| formula | case | functional | remark | Bader charge of the Te atom (as an adatom) [e] | Bader charge of the Te atom (in the top layer) [e] |
|---|---|---|---|---|---|
| clean AlAs(110) slab | reaction Te (adatom) + As (top layer) → Te (top layer) + As (adatom) (incorporation of an adatom), simulation box cross-sectional area: 1.36 nm2 | r2SCAN+rVV10 | charges from the smooth valence density | -0.51 | -1.27 |